Simulation summary

At the r2SCAN meta-GGA level, a (11$\bar{2}$0) slab of In$_{3}$GaAsSb$_{3}$ in R3m (6.7 Å film) shows a calculated smallest valence-to-conduction band gap at the same k-point of 0.765 eV.
According to DFT (PBEsol), Sr$_{2}$ScSbO$_{6}$ in P2$_{1}$/c has a calculated smallest valence-to-conduction band gap at the same k-point of 3.836 eV.
At the HSE06 hybrid DFT level, a (111) slab of fluorite-type uranium dinitride (18.1 Å film) shows a calculated smallest valence-to-conduction band gap at the same k-point of 1.776 eV.
According to HISS, a (111) slab of Sc$_{2}$CrH$_{6}$ (scandium chromium hydride) in Fm$\bar{3}$m (15.0 Å film) has a calculated smallest valence-to-conduction band gap at the same k-point of 1.891 eV.
At the HSE12 level, a (100) slab of Cu$_{2}$InAlSe$_{4}$ (copper indium aluminum selenide) in I$\bar{4}$2m (11.3 Å film) shows a calculated smallest valence-to-conduction band gap at the same k-point of 1.635 eV.
According to HSE06 hybrid DFT, a (110) slab of Pb$_{4}$SSe$_{2}$Te in P4/mmm (9.2 Å film) has a calculated smallest valence-to-conduction band gap at the same k-point of 0.905 eV.
According to LAK, a (100) slab of SrBe$_{2}$P$_{2}$ (strontium beryllium phosphide) in I4/mmm (9.1 Å film) has a calculated smallest valence-to-conduction band gap at the same k-point of 0.438 eV.
At the HSE06 hybrid DFT level, ZnPbF$_{6}$ (zinc lead fluoride) in R$\bar{3}$ shows a calculated smallest valence-to-conduction band gap at the same k-point of 3.959 eV.
According to vdW-DF2, a (110) slab of InGa$_{2}$AlO$_{6}$ (indium gallium aluminum oxide) in C2/c (13.0 Å film) has a calculated smallest valence-to-conduction band gap at the same k-point of 1.972 eV.
According to DFT (PBEsol), a (001) slab of KGeTe$_{3}$ in P$\bar{1}$ (6.5 Å film) has a calculated smallest valence-to-conduction band gap at the same k-point of 0.514 eV.
At the HSE06 hybrid DFT level, BaPdCl$_{4}$ (barium palladium chloride) in Pbcn shows a calculated smallest valence-to-conduction band gap at the same k-point of 3.105 eV.
At the HSE06 hybrid DFT level, a (100) slab of In$_{5}$N$_{2}$PAs$_{2}$ in Imm2 (3.9 Å film) shows a calculated smallest valence-to-conduction band gap at the same k-point of 2.400 eV.
At the r2SCAN+D3(BJ) level, a 2D sheet of NaTaBr$_{6}$ (sodium tantalum bromide) in C2/m (2 layers) shows a calculated smallest valence-to-conduction band gap at the same k-point of 2.270 eV.
At the HSEsol+SOC level, a (11$\bar{2}$0) slab of InAlPSb in R3m (4.2 Å film) shows a calculated smallest valence-to-conduction band gap at the same k-point of 2.201 eV.
According to HSE06@PBE, a 2D sheet of orthorhombic antimony selenide (2 layers) has a calculated smallest valence-to-conduction band gap at the same k-point of 1.381 eV. Experiment gives bulk Sb2Se3 (orthorhombic, Pnma) a smallest direct gap of 1.17 eV (298 K).
According to HSE12s, a (010) slab of ordered Rb$_{0.4}$Na$_{0.6}$Br in C2/m (6.7 Å film) has a calculated smallest valence-to-conduction band gap at the same k-point of 4.424 eV.